Formula; Symmetry; Case; Theory; Remark; Result
amorphous phase of In-Ga-Zn-O with 5:1:3 cation stoichiometry; -; "In atom (neighbours O at 2.10, 2.10, 2.13, 2.22 and 2.23 Å; H at 2.02 Å; nearest metal Zn at 3.26 Å; 2.02 Å from the defect) at interstitial H (charge -1; as H on metal; nearest metals In at 2.0 Å, In at 2.0 Å, Zn at 2.4 Å, Zn at 2.8 Å and In at 3.6 Å)"; r2SCAN meta-GGA; "not checked against measurements; a learned potential made the glass; usually not the lowest form at this charge; without the cell's charged background, about 0.2 eV higher per unit of positive charge; with the core hole its sign may differ"; "initial-state In 1s binding energy relative to the average for indium in the defect-free film -0.29 eV; In 1s binding energy shift without final-state effects, relative to the same atom in the absence of the defect 0.12 eV"
4H-carborundum; P6_3mc; P dopant on a Si site complexed with an O dopant on a C site (PSi–OC), 4H polytype, charge +1, on the Si site with 4 C at 1.88 to 1.89 Å and the C site with 4 Si at 1.88 to 1.90 Å, atom: C with 1 P at 1.85 Å and 3 Si at 1.87 to 1.91 Å, 1.9 Å from the defect; HSE06 ΔSCF on r2SCAN geometries; such values missed their lab check; "C 1s core-level shift relative to the same site in the perfect crystal 0.75 eV; ΔEB(C 1s) relative to the perfect-crystal C site average 0.72 eV"
NiAl(110) slab with Al/Ni termination and a NO adsorbate layer; -; lateral cell area: 0.94 nm²; RPBE//rev-vdW-DF2; "not checked against measurements; the surface itself rearranges; lies above a mixture of thinner and denser layers in rev-vdW-DF2"; average adsorption energy per adsorbate at a coverage of 10.7 nm⁻² (negative if bound) -0.75 eV
MeOH adsorbed on bare cubic TaN(100), distorted; -; molecularly adsorbed at 0.65 per nm²; r2SCAN+rVV10; "the thin slab distorts; the surface is metastable, as it has a lower form"; "d_min(O_ads-Ta_surf) 2.23 Å; largest change in carbon-oxygen bond length on adsorption 0.019 Å; largest change in oxygen-hydrogen bond length on adsorption 0.018 Å; largest change in carbon-hydrogen bond length on adsorption -0.007 Å"
Si(110), with one H on each top Si atom; -; reaction Si-H* + SnCl4 → Si-SnCl3* + HCl, 1.25 nm² cell, gas at 10 Pa; transition-state theory on rev-vdW-DF2//r2SCAN+rVV10; "this method missed its lab check on sticking probabilities; with estimated vibrations"; "log10 of the net rate per site in s⁻¹ at 150 °C, ignoring competing reactions -16.5; log10 of the net rate per site in s⁻¹ at 250 °C, ignoring competing reactions -13.4; log10 of the net rate per site in s⁻¹ at 350 °C, ignoring competing reactions -11.2; log10 of the net rate per site in s⁻¹ at 450 °C, ignoring competing reactions -9.6"
a shorted capacitor of tetragonal (P4mm) KNbO3 (001) between Rh-ended RhAl(001) electrodes; -; 17 cation planes thick, ending in KO, CsCl-type RhAl strained to fit the film, abrupt single-domain model; PBEsol on r2SCAN+rVV10 geometries; "the same calculation in r2SCAN+rVV10 missed its lab check; the electrode is strained by up to 5.6%; carriers spilled into the film in r2SCAN+rVV10, so barriers and fields reflect a pinned band edge, not the interface; includes any change in the interface's bonding"; n-type SBH difference between polarization states (away from minus toward the electrode) 0.78 eV
Sn-site In in free-standing SnO single layer; -; -; HSE06 hybrid DFT; such sites, shapes and spins missed their lab check; "spin magnetic moment per supercell, charge state -1 0.0 Bohr magnetons; nearest-neighbor In–O distance in charge state -1 2.41 Å; net Bader charge of In in the -1 charge state 0.74 e; spin magnetic moment per supercell, charge state -2 1 Bohr magnetons; nearest-neighbor In–O distance in charge state -2 2.37 Å; net Bader charge of In in the -2 charge state 0.73 e"
SiF adlayer/C49-TiSi2(021) (Si-terminated, a < c < b); -; lateral cell area: 1.36 nm²; rev-vdW-DF2; the surface itself rearranges; "φ (coverage 5.9 nm⁻²) 6.00 eV; average Bader charge per adsorbate at a coverage of 5.9 nm⁻² -0.20 e; φ (coverage 7.4 nm⁻²) 6.11 eV; average Bader charge per adsorbate at a coverage of 7.4 nm⁻² -0.17 e; φ (coverage 9.6 nm⁻²) 6.42 eV; average Bader charge per adsorbate at a coverage of 9.6 nm⁻² -0.13 e"
gaseous ZnEt2(thf)⁺; -; doublet, cation of: diethyl(tetrahydrofuran)zinc; ωB97X-D3(BJ); -; "shortest central atom–ligand distance d(Zn–C) 1.970 Å; longest Zn(center)–C(ligand) distance 2.217 Å; interatomic distance d(Zn-O) 1.968 Å; angle C-Zn-C 111 deg; smallest C–Zn–O valence angle 106 deg; ∠(C–Zn–O)_max 143 deg"
gas-phase reaction InH2(OH) → InH(OH) + H; -; -; PBE0-D3(BJ); -; "In-H internuclear distance to the outgoing ligand in the undissociated reactant 1.715 Å; Σ(Wiberg-Mayer bond orders) to the leaving ligand 0.90; relaxed force constant of the cleaved bond, before cleavage 194 N/m; net charge on the dissociating ligand in the undissociated reactant from Bader analysis -0.34 e; De to unrelaxed fragments 294 kJ/mol"
amorphous In-Zn oxide (In:Zn = 1:5); -; "In atom (neighbours O at 2.07, 2.08, 2.12, 2.20 and 2.21 Å; nearest metal Zn at 2.89 Å; 4.27 Å from the defect) at interstitial H (charge 0; as H on metal; nearest metals Zn at 1.7 Å, Zn at 1.7 Å, In at 2.8 Å, Zn at 3.0 Å and In at 3.0 Å)"; HSE06 on r2SCAN geometries; "a learned potential made the glass; the structure isn't a minimum in HSE06; this form is never the stable one in HSE06"; "site-projected s spin magnetisation (PAW sphere) -0.002 electrons; p-orbital spin population in the atom's PAW sphere 0.001 electrons; d-orbital spin population in the atom's PAW sphere 0.002 electrons"
clean Mo(110) surface; -; "reaction [CH3S]* + MoCl5 → Cl* + [CH3S]MoCl4 at a full inhibitor layer of methanethiol (bound by MeSH → CH3S* + ½ H2; 7.8 per nm²), 1.54 nm² surface unit cell, gas-phase pressure of 10 Pa"; transition-state theory on optB88-vdW//r2SCAN+rVV10; "not checked against measurements; each molecule is taken to wait as the bound ion; from a constrained structure, not a true saddle; the adsorbed precursor is ionized, so this holds only at about one per cell; the separated products may be too high; with estimated vibrations"; "log10 of the net rate per site in s⁻¹ at 250 °C, ignoring competing reactions -8.6; log10 of the net rate per site in s⁻¹ at 400 °C, ignoring competing reactions -4.1; log10 of the net rate per site in s⁻¹ at 550 °C, ignoring competing reactions -1.3"
perovskite RbTaO3; -; stress-free, space group Amm2, pseudocubic axes a ≤ b ≤ c; DFT (PBEsol); "the same calculation in PBEsol on the r2SCAN+rVV10 structure missed its lab check; its symmetry isn't settled; one mode may be slightly unstable"; "optical dielectric constant along the a axis 5.66; bb component of the electronic dielectric tensor 5.47; electronic (ion-clamped) permittivity along c 5.45"
gaseous WOCl4(OH2); -; name: aquatetrachlorooxotungsten; ωB97M-V//ωB97X-D3(BJ); not checked against measurements; "vertical ionization potential 10.94 eV; adiabatic ionization energy 9.96 eV; vertical electron affinity 3.32 eV; electron affinity E(optimized neutral) − E(optimized anion) 3.66 eV; E(neutral) − E(anion) at the anion's equilibrium geometry 3.96 eV"
Hf(SH)2 → Hf(SH) + SH (gas phase); -; -; r2SCAN-D4//ωB97X-D3(BJ); not checked against measurements; bond dissociation energy at 0 K 4.14 eV
Sr-doped polar orthorhombic HfO2 (Pca2₁) with Sr on 3.12% of cation sites and charge-compensating vacancies on 1.56% of O sites; -; (111) film, -2% biaxial strain, one Hf31SrO63 SQS; HSE06 on r2SCAN+rVV10 geometries; not checked against measurements; calculated band gap (counting any defect levels) 5.30 eV
Cl interstitial in an amorphous In-Ga mixed oxide (In:Ga = 1:2 by moles of metal); -; at a site where it rests at charge -1 as a chloride ion, with Cl bonded to Ga at 2.46 Å, Ga at 2.47 Å, In at 2.88 Å, Fermi level at the conduction band minimum, against ½Cl2; HSE06 hybrid DFT; "a learned potential made the glass; not checked against measurements; one site in one model; includes a lasting rearrangement of the glass"; E_f (q = -1) -0.73 eV
Rh-for-Pd substitution in suspended single-layer penta-PdS2; -; -; r2SCAN+rVV10; -; lowest-energy charge state for a mid-gap Fermi level 0.00 e
Si32P4O74 supercell representing PSG with Si/P = 8; -; one Kr atom, bottleneck geometry for a single cell: centre to nearest atom of the empty glass 1.93 Å, ring composition 7 Si, 2 P and 9 O, shortest guest–glass separation Kr···O 2.66 Å; PBE0-D3(BJ) on r2SCAN+rVV10 geometries; "not checked against measurements; the glass is a bond-switching model"; "percolation barrier for permeation through the glass, measured from the free gas 1.98 eV; overall diffusion barrier along the optimal minimum-energy path (MEP) through the glass, referenced to the lowest-energy site 2.21 eV"
solid MoOF4; -; chain structure, space group P21/c, 8 formula units per primitive cell; rev-vdW-DF2; "this method missed its lab check on differences between like compounds; melting and decomposition are ignored; this functional's sublimation energies depend on the pseudopotentials"; "decimal logarithm of the saturated vapour pressure in Pa at -75 °C -0.4; decimal logarithm of the saturated vapour pressure in Pa at -25 °C 2.6; decimal logarithm of the saturated vapour pressure in Pa at 25 °C 4.6; T_sub at a vapor pressure of 1 Torr 238 K"
F on O's site in amorphous Ga2O3; -; at an O site originally bonded to Ga at 1.86 Å, Ga at 1.94 Å, Ga at 2.05 Å, Ga at 2.08 Å, Fermi level at the conduction band minimum, against ½F2 and ½O2; r2SCAN meta-GGA; "a learned potential made the glass; not checked against measurements; one site in one model; a lower form of another sort isn't counted"; E_f (q = +1) 0.17 eV
interstitial F in amorphous In-Ga-Zn oxide (In:Ga:Zn = 2:1:3); -; at a site where it rests at charge -1 as a fluoride ion, with F bonded to Ga at 1.86 Å, In at 2.23 Å, Fermi level at the conduction band minimum, against ½F2; r2SCAN meta-GGA; "a learned potential made the glass; not checked against measurements; one site in one model"; E_f (q = -1) -3.19 eV
amorphous Si3N4 with 4.3 NH2 and 4.3 NH per 100 Å² of surface; -; reaction N-H* + PH2(tBu) → N-PH2* + isobutane (PH2(tBu) = (tert-butyl)phosphine), 1.16 nm² surface unit cell, gas-phase pressure of 10 Pa; transition-state theory on rev-vdW-DF2//r2SCAN+rVV10; "this method missed its lab check on sticking probabilities; its edge-sharing tetrahedra may be unusually reactive; one patch of a glass that a learned potential made; the slab has a lower form; with estimated vibrations"; "log10 of the net rate per site in s⁻¹ at 150 °C, ignoring competing reactions -27.3; log10 of the net rate per site in s⁻¹ at 250 °C, ignoring competing reactions -22.2; log10 of the net rate per site in s⁻¹ at 350 °C, ignoring competing reactions -18.7; log10 of the net rate per site in s⁻¹ at 450 °C, ignoring competing reactions -16.2"
SiMe4 adsorbed on amorphous SiO2 with 4.1 Si-CH3 per nm²; -; coverage 0.69 per nm², intact; r2SCAN+rVV10; one small patch, and a learned potential made the glass; "slab deformation energy 0.01 eV; E_def(adsorbate) 0.02 eV; interaction energy (E_int) of the distorted fragments, adsorbate and surface -0.39 eV; nonlocal vdW term of the adsorption energy -0.31 eV"